Calculated properties

Formula & Space group & Functional & Result \\
\hline
ZnSrO2 & P3121, trigonal & r2SCAN & mean Bader basin volume (Sr) 17.6 Å³; mean Bader basin volume (Zn) 11.2 Å³; mean Bader basin volume (O) 15.9 Å³ \\
C20H14OS & P21/m, monoclinic & r²SCAN+rVV10 & volume 10 Å³/atom \\